Computed values

formula, system, functional, remark, result
clean Cu(111) surface, "reaction SiH2(NEt2)2 → C8H21N2Si* + H* (by C-H scission; SiH2(NEt2)2 = bis(diethylamino)silane) at a full inhibitor layer of butanethiol (bound by BuSH → C4H9S* + ½ H2; 6.1 per nm²), at a gas pressure of 10 Pa, in a 1.48 nm² simulation cell", transition-state theory on r²SCAN+rVV10, "not checked against measurements; a surface atom is drawn up, over an unknown barrier; from a constrained structure, not a true saddle; with estimated vibrations", "Arrhenius activation energy for reaction from the adsorbed state (250 °C) 3.36 eV; log10 of the forward prefactor in s⁻¹ at 250 °C, with the adsorbed state as the initial state 12.2; base-10 logarithm of the unimolecular rate constant from the adsorbed state in s⁻¹ at 250 °C -20.1; lg of the reactive collision probability at the surface at 250 °C -35.6"
clean TiN(100), "reaction [CH3O3S]* + MoCl5 → Cl* + [CH3O3S]MoCl4* at a full inhibitor layer of methanesulfonic acid (bound by MeSO3H → CH3SO3* + ½ H2; 5.6 per nm²), at a gas pressure of 10 Pa, in a 1.78 nm² simulation cell", transition-state theory on optB88-vdW//r²SCAN+rVV10, "not checked against measurements; from a constrained structure, not a true saddle; the adsorbed precursor is ionized, so this holds only at about one per cell; the final products' energy is unknown; with estimated vibrations", "log10 of the net turnover frequency in s⁻¹ at 250 °C, neglecting competing reactions -38.0; log10 of the net turnover frequency in s⁻¹ at 400 °C, neglecting competing reactions -30.1; log10 of the net turnover frequency in s⁻¹ at 550 °C, neglecting competing reactions -25.0"
clean W(110) surface, "reaction [C8H20NSi]* + HfCl4 → Cl* + [C8H20NSi]HfCl3* at a full inhibitor layer of (tert-butyl)(dimethylamino)dimethylsilane (bound by SiMe2(tBu)(NMe2) → SiC8H20N* + ½ H2; 2.0 per nm²), at a gas pressure of 10 Pa, in a 1.48 nm² simulation cell", transition-state theory on r²SCAN+rVV10, not checked against measurements; an unconfirmed saddle; with estimated vibrations, "log10 of the forward prefactor in s⁻¹ at 250 °C, with the adsorbed state as the initial state 11.3; base-10 logarithm of the unimolecular rate constant from the adsorbed state in s⁻¹ at 250 °C 1.7"
"OH/H-terminated Si(100)-(2×1) (one of each per dimer, all OH on the same side of the dimer row)", "reaction O-[C3H9Si]* + MoCl5 → O-MoCl4* + [C3H9Si]Cl at a full inhibitor layer of (dimethylamino)trimethylsilane (bound by SiMe3(NMe2) + H* → SiC3H9* + C2H7N; 3.4 per nm²), less one molecule per cell,, A = 1.18 nm² per cell", optB88-vdW//r²SCAN+rVV10, not checked against measurements; an electron may have moved between the precursor and the surface; an unconfirmed saddle; its electronic state is in doubt, E_a from the adsorbed state 2.12 eV
"OH- and NH-terminated β-Si₃N₄(0001) (6.0 OH/nm², 6.0 NH/nm²)", "reaction N-H* + Mo(PhEt)2 → N-Mo(PhEt)(PhEt·H)* (Mo(PhEt)2 = bis(ethylbenzene)molybdenum), A = 1.50 nm² per cell", HSE06-D3(BJ)//r²SCAN+rVV10, not checked against measurements; a structure isn't fully relaxed; the path runs on past a lower product; the slab has a lower form, E(adsorbed products) − E(separated reactants) 3.68 eV
"methylated a-SiO₂ representing SiOCH, with surface densities of 2.8 nm⁻² for Si-CH₃ and 1.4 nm⁻² for OH", "reaction O-H* + AlHMe2 → O-AlMe2* + H2 (AlHMe2 = hydridodimethylaluminium) at a full inhibitor layer of (dimethylamino)trimethylsilane (bound by SiMe3(NMe2) + H* → SiC3H9* + C2H7N; 0.7 per nm²), at a gas pressure of 10 Pa, in a 1.45 nm² simulation cell", transition-state theory on HSE06-D3(BJ)//r²SCAN+rVV10, not checked against measurements; one patch of a glass that a learned potential made; the slab may have a lower form; with estimated vibrations, "Arrhenius activation energy for reaction from the adsorbed state (250 °C) 1.26 eV; base-10 logarithm of the unimolecular rate constant from the adsorbed state in s⁻¹ at 250 °C 1.1; log10 k_r (reverse reaction, k_r in s⁻¹) at 250 °C -3.6; lg of the reactive collision probability at the surface at 250 °C -9.8"
"wurtzite CoO(0001) with 5.7 bridging OH per nm² (a model of cobalt's native oxide), carrying the product of O-H* + Mo(NtBu)2(NMe2)2 → O-Mo(NtBu)2(NMe2)* + HNMe2", "reaction Mo(NtBu)2(NMe2)* + H2 → MoH(NtBu)(NHtBu)(NMe2)*, 1.40 nm² cell", r²SCAN+rVV10, the reference surface relaxed to a lower form, Bader charge of the reacting Mo atom at the transition state 2.35 e; Bader charge of the reacting N atom at the transition state -1.16 e
OH-terminated amorphous Al₂O₃ (7.2 OH nm⁻²), "MoOF4 adsorbed on a full inhibitor layer of bis(dimethylamino)dimethylsilane (bound by SiMe2(NMe2)2 + H* → SiC4H12N* + C2H7N; 1.8 per nm²), less one molecule per cell,, A = 1.11 nm² per cell", r²SCAN+rVV10, not checked against measurements; includes a rearrangement of the surface; one patch of a glass that a learned potential made; the slab has a lower form, "adsorption energy for molecular (undissociated) adsorption, negative if favorable -1.57 eV"
bare amorphous HfO2, "reaction Mo(PhEt)2 → Mo(PhEt)* + PhEt (Mo(PhEt)2 = bis(ethylbenzene)molybdenum), 1.19 nm² cell, gas at 10 Pa", transition-state theory on ωB97M-V//r²SCAN+rVV10, r2SCAN+rVV10 missed its lab check on sticking probabilities; a higher saddle may lie on the way; a lower path may exist; an unconfirmed saddle; an upper limit; crowded by its periodic images; its electronic state is in doubt; one patch of a glass that a learned potential made, "log10 of the net turnover frequency in s⁻¹ at 150 °C, neglecting competing reactions -11.0; log10 of the net turnover frequency in s⁻¹ at 250 °C, neglecting competing reactions -6.6; log10 of the net turnover frequency in s⁻¹ at 350 °C, neglecting competing reactions -5.2; log10 of the net turnover frequency in s⁻¹ at 450 °C, neglecting competing reactions -4.7"
bare Mo(110), "reaction MoCl5 → MoCl4* + Cl* at a full inhibitor layer of FC6H4NH2 (bound by FC6H4NH2 → C6H5NF* + ½ H2; 2.6 per nm²), less one molecule per cell,, 1.54 nm² cell", r²SCAN+rVV10, -, Bader charge of the reacting Cl atom at the transition state -0.62 e
"amorphous MoO3 with 4.1 OH per nm² (a model of molybdenum's native oxide), carrying the product of MoOCl4 → MoOCl3* + Cl*", "reaction MoOCl3* + H2 → MoHOCl2* + HCl, A = 1.46 nm² per cell", HSE06-D3(BJ)//r²SCAN+rVV10, not checked against measurements; one patch of a glass that a learned potential made; the precursor's own reaction is doubtful, "E(adsorbed products) − E(separated reactants) 0.79 eV; overall reaction energy, separated reactants to separated products 0.56 eV"
"hydroxylated monoclinic ZrO2(-111), with 4.5 bridging OH per nm², carrying the product of Ru(acac)2(CO)2 → Ru(acac)(CO)2* + acac*", "reaction Ru(acac)(CO)2* + H2 → RuH(CO)2* + Hacac, A = 1.33 nm² per cell", ωB97M-V//r²SCAN+rVV10, not checked against measurements; a higher saddle may lie on the way; the precursor's own reaction is doubtful, E_a from the adsorbed state 1.43 eV; apparent barrier (transition state vs. separated reactants) 1.32 eV
"pristine cubic TaN(100), distorted", "reaction SiMe2(NMe2)2 → SiMe2(NMe2)* + NMe2* (SiMe2(NMe2)2 = bis(dimethylamino)dimethylsilane), A = 1.54 nm² per cell", optB88-vdW//r²SCAN+rVV10, not checked against measurements; a structure isn't fully relaxed; its electronic state is in doubt; the ideal slab's distortion is peculiar to this cell, E(adsorbed products) − E(separated reactants) -2.20 eV
"Ru(0001), with a quarter layer of O in hcp hollows (2×2)", "bis(ethylcyclopentadienyl)ruthenium adsorbed on a full inhibitor layer of (dimethylamino)trimethylsilane (bound by SiMe3(NMe2) → SiC3H9* + C2H6N*; 1.1 per nm²), less one molecule per cell,, 1.76 nm² cell", r²SCAN+rVV10, -, d_min(C_molecule–Ru_surface) 2.42 angstrom; vertical distance of the precursor's Ru above the undisturbed layer's highest heavy atom 0.7 angstrom; q_Bader of the adsorbed molecule 0.08 e
"AlN(0001), with NH2 on three in four of the top Al atoms and NH3 on the rest, carrying the product of N-H* + Ru(cymene)(chd) → N-Ru(cymene)(chd·H)*", "reaction Ru(cymene)(chd·H)* + H2 → Ru(chd·H)(H2)* + cymene (with the co-reactant's H-H bond parted), A = 1.00 nm² per cell", optB88-vdW//r²SCAN+rVV10, not checked against measurements; the polar slab has an unscreened field; the precursor's own reaction is doubtful; the reference surface relaxed to a lower form, "E(adsorbed products) − E(separated reactants) -1.03 eV; overall reaction energy, separated reactants to separated products -0.12 eV; desorption energy of the gaseous by-product 0.92 eV"
"Cu₂O(100) with bridging OH at an areal density of 5.6/nm², standing in for copper's native oxide", "tetrakis(dimethylamido)hafnium adsorbed on a full inhibitor layer of acetylacetone (enol) (bound by Hacac + OH* → C5H7O2* + H2O; 2.8 per nm²), less one molecule per cell,, A = 1.43 nm² per cell", HSE06-D3(BJ)//r²SCAN+rVV10, not checked against measurements, "adsorption energy for molecular (undissociated) adsorption, negative if favorable -1.16 eV"
"amorphous WO3 with 4.1 OH per nm² (a model of tungsten's native oxide), carrying the product of O-H* + Ru(acac)2(CO)2 → O-Ru(acac)(CO)2* + Hacac", "reaction Ru(acac)(CO)2* + H2 → RuH(CO)2* + Hacac, A = 1.46 nm² per cell", ωB97M-V//r²SCAN+rVV10, not checked against measurements; a lower path may exist; one patch of a glass that a learned potential made; the precursor's own reaction is doubtful, E_a from the adsorbed state 1.42 eV; apparent barrier (transition state vs. separated reactants) 1.31 eV
H/Ge(100)-(2×1) at one H per dimer atom, "reaction PH2(tBu) → PH(tBu)* + H* (PH2(tBu) = (tert-butyl)phosphine), A = 1.28 nm² per cell", optB88-vdW//r²SCAN+rVV10, r2SCAN+rVV10 missed its lab check on barriers, E_a from the adsorbed state 0.93 eV; apparent barrier (transition state vs. separated reactants) 0.49 eV
OH-terminated amorphous Ta₂O₅ (4.7 OH nm⁻²), "reaction [C2H3O2]H* + Ru(EtCp)2 → [C2H3O2]Ru(EtCp)* + EtCpH (Ru(EtCp)2 = bis(ethylcyclopentadienyl)ruthenium) at a full inhibitor layer of acetic acid (bound by AcOH + OH* → C2H3O2* + H2O; 3.9 per nm²), at a gas pressure of 10 Pa, in a 1.27 nm² simulation cell", transition-state theory on HSE06-D3(BJ)//r²SCAN+rVV10, not checked against measurements; one patch of a glass that a learned potential made; the reference layer relaxed to a lower form; the slab has a lower form; with estimated vibrations, log10 of the desorption rate constant of the gaseous product in s⁻¹ at 250 °C 11.4
OH-functionalized 4H-SiC(0001) with one group on each top-layer Si atom, "tetrakis(tert-butoxo)hafnium adsorbed, A = 1.80 nm² per cell", transition-state theory on optB88-vdW//r²SCAN+rVV10, not checked against measurements; on the hexagonally stacked one of this polytype's two terraces, "Arrhenius activation energy of molecular desorption at 250 °C 1.00 eV; log10[k_des,mol (s⁻¹)] at 150 °C 7.4; log10[k_des,mol (s⁻¹)] at 250 °C 9.7; log10[k_des,mol (s⁻¹)] at 350 °C 11.3; log10[k_des,mol (s⁻¹)] at 450 °C 12.3"